[r2SCAN] F at the Σ11 (113)[1-10] symmetric tilt grain boundary in fcc Cu, one solute atom per 0.85 nm² (remark: not checked against measurements): free-surface segregation energy from a substitutional site in bulk Cu (negative if bound) (solute at its most stable site on either fracture surface) = -2.79 eV